We ran PBEsol (partly with r²SCAN force constants) + T-matrix and Boltzmann transport on interstitial W in BN [F-43m] (neutral, 1e20 defects/cm³) (remark: the same calculation in r2SCAN missed its lab check; from a small supercell, whose images affect the defect strongly) and found that its lattice thermal conductivity κL at 300 K for a boundary mean free path of 20 nm is 43.0 W/m·K, its lattice thermal conductivity κL at 300 K for a boundary mean free path of 100 nm is 76.0 W/m·K and its lattice thermal conductivity κL at 300 K for a boundary mean free path of 1000 nm is 100 W/m·K.

We ran rev-vdW-DF2 on the band of the antisymmetric deformation of CH3 bonded to N (8 modes per cell) at the reacting site after the step O-Mo(NMe2)3* → O-MoH(NMe2)2* + MeN=CH2 (earlier: Mo(NMe2)4 binds at O-H and loses NMe2 as HNMe2) on α-cristobalite SiO2(101) with 4.9 single silanols per nm² (1.6 nm² cell) (remark: not checked against measurements; the product may have lower forms) and found that its IIR per cell (E ⊥ surface) is 22 km/mol.

When an O dangling bond (backed by two Hf) near the interface of amorphous HfO2 on monolayer MoS2 (1.2 Å into the amorphous HfO2 from interface 1) is calculated with HSE06+D3(BJ) (remark: one site in one model; a metastable level; the glass itself may hold the carrier; this method missed its lab check; includes rebonding), the total mass-weighted displacement, 0/-1 is 9.2 amu^½ Å.

When layered hexagonal (held flat) Zn0.67Mg0.33O with Ca on 4.17% of the cation sites (stress-free, one quasi-random Zn30Mg16Ca2O48 cell) is calculated with r²SCAN+rVV10 (remark: not checked against measurements), the ΔE vs. wurtzite (B4) is 36.9 meV per formula unit.